* Tm-doped polar orthorhombic HfO2 (Pca2₁) with Tm on 12.5% of cation sites and charge-compensating vacancies on 3.12% of O sites, σ = 0, Hf28Tm4O62 SQS (one configuration), homogeneous P reversal through Pbcm, O anions traversing the metal planes: PBEsol (remark: not checked against measurements) switching barrier 177.5 meV per formula unit, energy of the reversed state relative to the start, with the dopants left in place 18.1 meV per formula unit, spontaneous polarization (half the charge switched along c) 69.7 μC/cm²
* Mo self-diffusion along the coincidence interface of Mo(110) with Ti(0001), coincidence lattice with 15:14 surface cells, θ = 0.4°, ε(Ti) = 1.4%, -0.6%: PBEsol (remark: the same calculation in r2SCAN missed its lab check; an idealized interface; may depend on the cell's width; metastable, as the host can rebuild around the defect; the interface's composition is only metastable; not relaxed in its magnetic state) formation energy of the Mo self-interstitial -1.04 eV